Computed values

r2SCAN+U+rVV10 predicts that iron(II) bromide (No. 62) has an energy of the lowest non-altermagnetic order relative to the lowest altermagnetic order of 2.1 meV per magnetic atom.
r2SCAN+rVV10 gives Rb$_{2}$GeS$_{3}$ (No. 12) a magnetic moment per atom of 0.00 μ_B/atom.